DFT results

the reaction Al(CH3)2* → Al(CH3)* + CH3* on Rh(100)
functional: r2SCAN+rVV10//rev-vdW-DF2
remark: this method puts whole depositions too far uphill
reaction energy with each species adsorbed separately: -0.71 eV

the reaction CH2OH* → CHOH* + H* on Ir(100)
functional: optB88-vdW//rev-vdW-DF2
remark: not checked against measurements
reaction energy with each species adsorbed separately: -0.49 eV

H-passivated InN(000-1), except at the reaction site, reaction C2H5* + H* → C2H6(g) (recombinative desorption) at two neighbouring top atoms (N-C2H5 and N-H), 0.75 ML H coverage, 1.30 nm² surface cell
functional: HSE06-D3(BJ)//r2SCAN+rVV10
remark: not checked against measurements
energy of reaction to the separated products: 4.09 eV

reaction Al(CH3)3* + RuCl4* → Al(CH3)3Cl* + RuCl3* on the Al/Ru-terminated RuAl(110) surface
functional: r2SCAN+rVV10//rev-vdW-DF2
remark: this method puts whole depositions too far uphill; the slab's lower magnetic state isn't used
reaction energy with each species adsorbed separately: 1.35 eV

Si0.5Ge0.5(100)-(2×1), with one F on each dimer atom, etch step (*GeF)(*Si)2SiF + F2(g) → (*Si)2SiF2 + *GeF2 (F2 breaking the Si-Ge dimer bond), at the Si that starts bonded to F at 1.59, Si at 2.35, Si at 2.35 and Ge at 2.47 Å, whose 2.47 Å bond breaks, 1.22 nm² cell
functional: rev-vdW-DF2//r2SCAN+rVV10
remark: not checked against measurements; one random arrangement of the alloy
ΔE (separated reactants → product): -7.26 eV

adsorbate-free InAs(110), etch step (*As)(*AsCl)(*Cl)2InCl → the surface without it + InCl3(g) (InCl3 leaving; once the site has reacted with 3 Cl2), in-plane supercell area: 1.57 nm2
functional: rev-vdW-DF2//r2SCAN+rVV10
remark: not checked against measurements
net reaction energy after product desorption: 0.94 eV

Ge(100)-(2×1), with one H on each dimer atom, etch step (*Ge)GeBr3 + Br(g) → *Ge• + GeBr4(g) (Br• breaking the last Ge-Ge back bond; once the site has reacted with 2 HBr), 1.28 nm² cell
functional: r2SCAN+rVV10
remark: not checked against measurements; a structure isn't fully relaxed; without the halogen atom's spin-orbit coupling
energy of the separated products relative to the separated reactants: -0.97 eV

SiN(CH3)2* → N(CH3)2* + Si* on the Co/Si-terminated CoSi2(110) surface
functional: RPBE//rev-vdW-DF2
remark: not checked against measurements
reaction energy with each species adsorbed separately: 0.49 eV

the reaction Ni(tmeda)Cl* → Ni(tmeda)* + Cl* on Ni/Si-terminated NiSi(010) (axes b < a < c), tmeda: tetramethylethylenediamine
functional: optB88-vdW//rev-vdW-DF2
remark: this method puts whole depositions too far uphill
reaction energy with each species adsorbed separately: -0.48 eV

(110)-oriented silicon in which every top surface atom carries one H atom, etch step (*Si)SiF3 → *SiF + SiF2(g) (SiF2 leaving; once the site has reacted with 2 HF), lateral cell size: 1.25 nm²
functional: RPBE//r2SCAN+rVV10
remark: r2SCAN+rVV10 missed its lab check on desorption; may include the relief of strain in an etched pit
ΔE_r (final state: separated products): -0.28 eV
desorption energy E_des of the volatile product: -0.10 eV

Cl loss from adsorbed cyclo[CH(SiCl2)CHCHCHCH] to give adsorbed cyclo[CH(SiCl)CHCHCHCH] and adsorbed Cl on Sc/Si-terminated ScSi(010) (axes ordered c < a < b)
functional: rev-vdW-DF2
remark: not checked against measurements
reaction energy with each species adsorbed separately: -0.26 eV

clean GaN(10-10), reaction Si2H6(g) → SiH3* + SiH3* (dissociative adsorption; SiH3 goes to the Ga atom and SiH3 to the N atom) at two bonded surface atoms (bare Ga and bare N), 1.32 nm² cell
functional: HSE06-D3(BJ)//r2SCAN+rVV10
remark: not checked against measurements
reaction energy ΔE, separated reactants → product: -3.08 eV

CH3CNCH3* dissociating to CH3CNCH2* + H* on Al/Cu-terminated θ-CuAl2(101)
functional: optB88-vdW//rev-vdW-DF2
remark: not checked against measurements
reaction energy with each species adsorbed separately: 0.47 eV

pristine α-MoO3(010), ligand transfer O* + PF5 → O-PF4* + F*, which hands F to a top Mo atom (originally bonded to 6 O), in-plane supercell area: 1.29 nm2
functional: RPBE//r2SCAN+rVV10
remark: not checked against measurements; the ligand ends on another atom; the slab may be too thin
ΔE_rxn (separated reactants → product): 1.55 eV

β-Si3N4(0001) passivated by 6.0 NH2 and 6.0 NH per nm², etch step (*N)2(*NH)Si(NH2) + HF(g) + HF(g) → (*N)(*NH)SiF(NH2) + *NH + HF(g) (HF breaking the Si-N back bond (to *N), with a second HF as the proton's relay), in-plane supercell area: 1.50 nm2
functional: RPBE//r2SCAN+rVV10
remark: not checked against measurements
energy of the separated products relative to the separated reactants: 1.40 eV
reaction energy from the separated reactants to the separated products, at the best site found: 0.05 eV
E(adsorbed products) − E(separated reactants): 1.31 eV

dissociation of adsorbed CH3CHCH2 into adsorbed CH3CHCH and H on the Si/Ti-terminated Ti5Si3(0001) surface
functional: optB88-vdW//rev-vdW-DF2
remark: not checked against measurements; the program warned about an electronic state
reaction energy with each species adsorbed separately: -1.07 eV

Si22C22O33H66 supercell representing low-k OSG (SiCOH) with one terminal methyl per Si, reaction Si-CH3 + HBr → Si-Br + CH4 of one molecule with one Si-CH3 bond, minimum over the sampled bonds of this type
functional: rev-vdW-DF2 on r2SCAN+rVV10 geometries
remark: the same calculation in r2SCAN+rVV10 missed its lab check on reaction energies; the glass is a bond-switching model
energy of reaction (referenced to the free gas and pristine glass, with the byproduct desorbed to the gas phase, negative when favorable): -1.15 eV

hydroxylated α-Al2O3(0001), with 15.3 bridging OH per nm², reaction O-H* + O-TaCl4* → (O)2TaCl3* + HCl (later ligand exchange; following O-H* + TaCl5 → O-TaCl4* + HCl; the grafted Ta is bonded to one O and two OH of the surface), 1.37 nm² cell
functional: r2SCAN+rVV10
remark: not checked against measurements
energy of reaction to the separated products: 0.78 eV
best-site reaction energy, products separated: 0.58 eV
reaction energy, final state = products on the surface before desorption: 0.37 eV
desorption energy E_des (gaseous product): 0.41 eV

elementary step Si3H8(ads) → SiH3SiHSiH3(ads) + H(ads) on CsCl-structured RuSi(110) terminated by both Ru and Si, at a trimethylenemethane precoverage of 2.1 nm⁻², 0.97 nm² cell, tmm: trimethylenemethane
functional: RPBE//rev-vdW-DF2
remark: not checked against measurements; an adsorbate has partly split; it may split as it lands; the surface itself rearranges; a bond is so stretched that an adsorbate may be little more than its pieces; the layer rearranges into a higher form than its reference, and a lower one may exist
reaction energy with each species adsorbed separately: 0.39 eV

unpassivated Cu(111) surface, reaction AlMe* → Al* + Me* (further dissociation; following AlMe3 → AlMe2* + Me* and then AlMe2* → AlMe* + Me*; the grafted Al is bonded to three Cu of the surface), 0.88 nm² simulation cell
functional: RPBE//r2SCAN+rVV10
remark: not checked against measurements
reaction energy ΔE: 1.82 eV
reaction energy for forming the product at the most favorable site found: 0.51 eV

amorphous Hf2Si2O5N2, reaction Si-O + HCl → Si-Cl + H-O of one molecule with one Si-O bond, at one 1.61 Å bond picked for a low transition state, with the attacked Si bonded to 3 O and 1 N, and the leaving O to 2 Si at an angle of 176° to the bond
functional: rev-vdW-DF2 on r2SCAN+rVV10 geometries
remark: the same calculation in r2SCAN+rVV10 missed its lab check on reaction energies; a learned potential made the glass; the search is unsure in glasses with a metal; the attacked bond doesn't fully break
net reaction energy E_rxn (reference: molecule in vacuum and empty glass matrix, negative values favorable): 0.35 eV

hydroxylated monoclinic HfO2(-111), with 2.3 terminal OH and 2.3 bridging OH per nm², reaction Cr(CO)6 → Cr(CO)5* + CO (neutral ligand's displacement), 1.31 nm² cell
functional: HSE06-D3(BJ)//r2SCAN+rVV10
remark: not checked against measurements
reaction energy with both reactants and products at infinite separation: 0.09 eV
reaction energy excluding product desorption (separated reactants to adsorbed products): -0.51 eV
desorption energy E_des (gaseous product): 0.60 eV

tetragonal SrTiO3(001) (clean, SrO-terminated), etch step SF4(g) → F (on 2 Sr) + F (on 3 Sr and 1 Ti) + SF2 (on 2 O and 2 Sr), with the surface's Ti-O, Sr-O and Sr-O parted (SF4 breaking its S-F bond), in-plane supercell area: 1.21 nm2
functional: HSE06-D3(BJ)//r2SCAN+rVV10
remark: not checked against measurements
ΔE_rxn (separated reactants → product): -4.77 eV

reaction Al(CH3)* + H* → Al* + CH4* on Al/Cu-terminated η2-CuAl(001) (axes b < c < a)
functional: RPBE//rev-vdW-DF2
remark: this method puts whole depositions too far uphill
reaction energy with each species adsorbed separately: -0.09 eV

SiOCN glass (H atomic fraction 11%, model stoichiometry Si40O40N18C10H14), reaction Si-C + H2S → Si-SH + H-C of one molecule with one Si-C bond, one representative bond, r = 1.86 Å, attacked atom Si (neighbors O ×2, N ×1, C ×1), leaving atom C (neighbors H ×2, Si ×2, angles to the bond 109°/110°/112°)
functional: r2SCAN on r2SCAN+rVV10 geometries
remark: the same calculation in r2SCAN+rVV10 missed its lab check on reaction energies; the glass is a bond-switching model
net reaction energy E_rxn (reference: molecule in vacuum and empty glass matrix, negative values favorable): 0.43 eV

dissociation of adsorbed CH3CHCH2 into adsorbed CH3CCH2 and H on the Hf/N-terminated HfN(100) surface
functional: RPBE//rev-vdW-DF2
remark: not checked against measurements
reaction energy with each species adsorbed separately: 0.19 eV

step SiH4* + I* -> SiH3* + HI* on Si-terminated tetragonal MoSi2(112) at 5.6 I per nm² precoverage, periodic surface cell of 1.24 square nanometres
functional: r2SCAN+rVV10//rev-vdW-DF2
remark: not checked against measurements; the surface itself rearranges; the layer rearranges into a higher form than its reference, and a lower one may exist; the search may have missed a lower arrangement of the layer
reaction energy with each species adsorbed separately: 0.52 eV

reaction Pt(cod)* → Pt* + cod* on Pt(111), cod: 1,5-cyclooctadiene
functional: optB88-vdW//rev-vdW-DF2
remark: this method puts whole depositions too far uphill
reaction energy with each species adsorbed separately: 1.16 eV

the reaction SiFI2* → SiI2* + F* on Si-terminated ZrSi2(021) (axes c < a < b)
functional: r2SCAN+rVV10//rev-vdW-DF2
remark: not checked against measurements
reaction energy with each species adsorbed separately: -0.26 eV

AlH2F(ads) → AlH2(ads) + F(ads) on Al-terminated D023-ZrAl3(110)
functional: rev-vdW-DF2
remark: this method puts whole depositions too far uphill
reaction energy with each species adsorbed separately: 0.23 eV

fivefold site of ScF3(100), ligand transfer F* + AlCl(CH3)2 → Cl* + AlF(CH3)2, which hands Cl to a top Sc atom (originally bonded to 5 F; already with 1 Cl in place of as many F), in-plane supercell area: 1.62 nm2
functional: ωB97M-V//r2SCAN+rVV10
remark: not checked against measurements; other bonds change too
energy of the separated products relative to the separated reactants: 0.18 eV
E(adsorbed products) − E(separated reactants): -1.70 eV
desorption energy of the product molecule: 1.87 eV

Al(CH3)3* dissociation to Al(CH3)2* and CH3* on the Al-terminated Al3Ta(110) surface at a precoverage of 5.7 I nm⁻², periodic surface cell of 1.4 square nanometres
functional: r2SCAN+rVV10//rev-vdW-DF2
remark: this method puts whole depositions too far uphill; the layer rearranges into a higher form than its reference, and a lower one may exist; it may split as it lands; an adsorbed state may be short-lived
reaction energy with each species adsorbed separately: -0.03 eV